CsLu2CAs [P4mm] by DFT-PBEsol => calculated band-gap energy 0.51 eV
CHfMoN [No. 156], (1+1) SL by DFT (LDA) => calculated band-gap energy 0.00 eV